DD-PBE0 on HSE06 geometries run on alpha-GaN, Rh_Ga center, charge 0, spin 1, about C3v symmetry, nucleus: Ga with 4 N at 1.92 to 1.95 Å, 3.22 Å from the atom with the most spin, mean of 6 alike finished: C_Q(⁶⁹Ga) = -5.70 MHz, net spin within the atom's Voronoi cell = 0.011 electrons